Calculated properties

Q: What does WC give for Ni3Al [Fm-3m]?
A: The density of states within about 0.2 eV of the Fermi level is 0.712 states/eV per atom and the mean Fermi velocity is 3.092 10⁵ m/s.

Task: estimate the PBE result for WC-type MoC (uniaxial ε_[0001] = +1%, ε_⊥ = 0).
Answer: density of states within about 0.2 eV of the Fermi level 0.219 states/eV per atom, mean Fermi velocity 5.372 10⁵ m/s, energy relative to the unstrained cell 2.650 meV/atom and uniaxial stress, positive in tension 8.362 GPa

Q: What does optB88-vdW give for TaNbP2 [Pmm2]?
A: The density of states within about 0.2 eV of the Fermi level is 0.236 states/eV per atom.

Task: estimate the r²SCAN+D3(BJ) result for rock-salt SiC [Fm-3m].
Answer: density of states within about 0.2 eV of the Fermi level 0.082 states/eV per atom

Task: estimate the WC result for CsCl-type RuTa.
Answer: density of states within about 0.2 eV of the Fermi level 1.559 states/eV per atom and mean Fermi velocity 3.021 10⁵ m/s

Q: What does PBEsol give for Fe3CoMn3 [Cm] (-0.5% biaxial strain in the (100) plane) (remark: doubtful)?
A: The density of states within about 0.2 eV of the Fermi level is 1.531 states/eV per atom, the energy relative to the unstrained cell is 0.776 meV/atom and the mean in-plane stress, positive in tension is -2.508 GPa.

Task: estimate the PBE result for AgSi3 [P-6m2] (remark: doubtful).
Answer: density of states within about 0.2 eV of the Fermi level 0.387 states/eV per atom and mean Fermi velocity 9.662 10⁵ m/s

Task: estimate the PBEsol result for PdSn4 [Ccce] (uniaxial ε_[001] = -1.5%, ε_⊥ = 0).
Answer: density of states within about 0.2 eV of the Fermi level 0.351 states/eV per atom, energy relative to the unstrained cell 2.069 meV/atom and uniaxial stress, positive in tension -1.748 GPa